DFT results

- Pd<sub>7</sub>SnGe<sub>2</sub> (100) surface (I4/mmm), t<sub>film</sub> = 8.0 Å: HISS work function φ 4.58 eV
- Sr<sub>6</sub>AlSb<sub>2</sub> (10-10) surface (P-62m), t<sub>film</sub> = 7.5 Å: DFT (r2SCAN) work function φ 2.54 eV
- LaAgGa<sub>2</sub>Al (100) surface (I-4m2), t<sub>film</sub> = 6.4 Å: DFT (r2SCAN) work function φ 3.71 eV
- IrCo2AgAl4 (R-3m), (11-20) surface, 4.2 Å film: DFT (PBEsol) work function φ 4.73 eV
- EuIn<sub>4</sub>, film, in (110) orientation,, ca. 9 Å thick, outermost indium exchanged for tin: DFT (PBEsol) work function φ 3.78 eV
- MgNb2Ir3 (P4/mmm), (110) surface, 6.2 Å film: DFT (r2SCAN) work function φ 4.39 eV
- Co<sub>2</sub>Pt<sub>2</sub>Cu (110) surface (Imm2), t<sub>film</sub> = 6.4 Å: HISS (remark: doubtful: the run may have ended in a false, metastable or unconverged electronic or spin state) work function φ 4.86 eV
- Sr8Ag (I4/mmm), (100) surface, 6.8 Å film: DFT (PBEsol) work function φ 2.73 eV
- Sc3SiSe2 (C2/c), (010) surface, 5.7 Å film: hybrid DFT (HSE06) work function φ 3.85 eV
- LiCu<sub>2</sub>Si (110) surface (Fm-3m), t<sub>film</sub> = 6.0 Å: DFT (PBEsol) work function φ 4.32 eV
- Sc<sub>4</sub>Ru<sub>2</sub>ZnGa (11-20) surface (R-3m), t<sub>film</sub> = 11.4 Å: DFT (r2SCAN) work function φ 3.78 eV
- Y<sub>2</sub>Cr<sub>2</sub>CSi<sub>2</sub> (100) surface (C2/m), t<sub>film</sub> = 8.5 Å: r²SCAN+rVV10 work function φ 3.80 eV